Simulation summary

RPBE on r2SCAN geometries predicts that Si solute in hexagonal ruthenium [P6$_{3}$/mmc] (remark: the same calculation in r2SCAN missed its lab check on differences between solutes) has an equilibrium activation energy of diffusion by vacancies, from its most stable site of 3.94 eV.
r2SCAN meta-GGA predicts that Al solute in cubic tungsten [Pm$\bar{3}$n] (remark: this method missed its lab check on differences between solutes) has an equilibrium activation energy of diffusion by vacancies, from its most stable site of 6.57 eV.
optB86b-vdW on r2SCAN geometries gives Al solute in hexagonal osmium [P6$_{3}$/mmc] (remark: the same calculation in r2SCAN missed its lab check on differences between solutes) an equilibrium activation energy of diffusion by vacancies, from its most stable site of 5.86 eV.
RPBE on r2SCAN geometries gives Si solute in cubic copper [Fm$\bar{3}$m] (remark: the same calculation in r2SCAN missed its lab check on differences between solutes) an equilibrium activation energy of diffusion by vacancies, from its most stable site of 1.49 eV.
r2SCAN meta-GGA predicts that Al solute in cubic iridium [Fm$\bar{3}$m] (remark: this method missed its lab check on differences between solutes) has an equilibrium activation energy of diffusion by vacancies, from its most stable site of 4.10 eV.
optB86b-vdW on r2SCAN geometries gives dissolved Mo in Nb [Im-3m] (remark: the same calculation in r2SCAN missed its lab check on differences between solutes) an equilibrium activation energy of diffusion by vacancies, from its most stable site of 3.92 eV.
r2SCAN meta-GGA predicts that Li solute in cubic rhodium [Fm$\bar{3}$m] (remark: this method missed its lab check on differences between solutes) has an equilibrium activation energy of diffusion by vacancies, from its most stable site of 3.48 eV.
RPBE on r2SCAN geometries predicts that Fe solute in cubic molybdenum [Im$\bar{3}$m] (remark: the same calculation in r2SCAN missed its lab check on differences between solutes) has an equilibrium activation energy of diffusion by vacancies, from its most stable site of 3.81 eV.
r2SCAN meta-GGA gives Si solute in hexagonal titanium [P6$_{3}$/mmc] (remark: this method missed its lab check on differences between solutes) an equilibrium activation energy of diffusion by vacancies, from its most stable site of 3.41 eV.
r2SCAN meta-GGA gives dissolved Cu in Re [P63/mmc] (remark: this method missed its lab check on differences between solutes) an equilibrium activation energy of diffusion by vacancies, from its most stable site of 4.92 eV.